rock-salt strontium telluride / LDA / bulk modulus: 39 GPa; vs expt.: bulk modulus 40 GPa
ordered SrTe0.25S0.75 [Pm-3m] / PET-OMAD-S (machine-learned potential) / bulk modulus: 46 GPa
antifluorite Rb2S [Fm-3m] / PET-OMAD-S (machine-learned potential) / bulk modulus: 19 GPa
pyrite-type platinum diphosphide / GGA-PBEsol / bulk modulus: 197 GPa
D022 tantalum trialuminide / GGA-PBEsol / bulk modulus: 139 GPa
B2 cesium iodide / r²SCAN / bulk modulus: 12 GPa; vs expt.: bulk modulus 12.4 GPa (single crystal, 295 K, from single-crystal elastic constants)
CoCuAl2 [Fm-3m] / GGA-PBEsol / bulk modulus: 162 GPa
Zn2TeSe [P-4m2] / PET-OMAD-S (machine-learned potential) / bulk modulus: 55 GPa